Simulation summary

In6Ga2TeSe7, sheet
functional: MS1
remark: doubtful
E_vac − E_VBM: 5.9 eV

ordered Cs1.5Na1.5As (R-3m, no. 166)
functional: HISS
theoretical widest band gap in the vicinity of the Fermi level: 0.936 eV
theoretical HOMO-LUMO gap: 0.936 eV

TaPdNiTe3, sheet
functional: AM05
electron work function: 4.4 eV

(001) Pd5Se2 surface (C2/c, no. 15), 13.6 Å film
functional: r2SCAN
electronic density of states near the Fermi level (within about 0.2 eV): 0.528 states/eV per atom

CeCo2P2 (I4/mmm, no. 139), neutral Co vacancy (VCo), 25-atom cell
functional: PBEsol+SOC
electronic density of states near the Fermi level (within about 0.4 eV): 1.355 states/eV per atom
total spin magnetic moment of the cell: 4.521 Bohr magnetons
highest spin moment of any atom: 0.702 Bohr magnetons
maximum absolute site-resolved orbital moment m_orb: 0.074 Bohr magnetons

(11-20) NaYSSe surface (R3m, no. 160), 6.0 Å film
functional: HSE06
theoretical electronic band gap: 2.5 eV

Zn3P2O8 (P-1, no. 2)
functional: HSE06
onset energy of strong light absorption (abs. coeff. 10/μm): 7.303 eV
reflectivity R(λ = 589 nm): 6.394 %
index of refraction n for 589 nm light: 1.677
optical extinction coefficient at a wavelength of 589 nm: 0.000
index of refraction n for 193 nm light: 1.904
optical extinction coefficient at a wavelength of 193 nm: 0.027

ScAlGe (C2/m)
functional: PET-OMAD-S (machine-learned potential)
G_VRH: 46.30 GPa
isotropic Young's modulus in the Voigt–Reuss–Hill (VRH) scheme: 118.1 GPa
Poisson's ratio (Voigt–Reuss–Hill average): 0.276
aggregate compressional wave velocity VP: 5.748 km s⁻¹
polycrystalline transverse sound velocity: 3.199 km s⁻¹
Debye temperature derived from elastic moduli: 407.1 K